PBEsol gives intermetallic Ru3CoCu6Al2 [Cm] (+4.5% uniaxial strain along [010]) a first-shell Cu bond distance (max.) of 2.985 Å and an avg. transverse strain εT of -1.740 %.
r2SCAN predicts that intermetallic Ag9Cu [C2/m] (at 16 GPa) has a first-shell Cu bond distance (max.) of 2.811 Å and a relative volume variation of -10.37 %.